corundum-type Al2O3(11−20) covered by Pt(111) by r2SCAN+rVV10 (remark: this method failed a lab check: a work of adhesion's change between two substrates) → work of separation 1.17 J/m², work of adhesion (at most twice the metal's surface energy) 1.17 J/m², contact angle 116 degrees; vs experimental value: Pt on Al2O3 (α): work of adhesion 2.16 J/m² ((0001) face, liquid metal, sessile drop)